Computed values

crystal, theory, remark, relative energy of the surface-bond-cleaving geometry versus the lowest-lying intact geometry [eV]
a 6-atom Pt cluster on β-Si3N4(10-10) with 4.5 NH2 and 4.5 NH per nm², r2SCAN+rVV10, "this method missed its lab check; reactions weren't searched for, so a lower one may exist", -0.24
3-atom Mn cluster on TiN(111) capped by 1 ML F occupying the N sites of the following layer, r2SCAN+rVV10, "an idealized termination; this method missed its lab check; reactions weren't searched for, so a lower one may exist", -0.98
"Zn_n (n = 6) on O-precovered Ru(0001) (¼ ML O in hcp hollows, 2×2 periodicity)", r2SCAN+rVV10, "the slab's magnetism may be an artefact; this method missed its lab check; reactions weren't searched for, so a lower one may exist", -0.70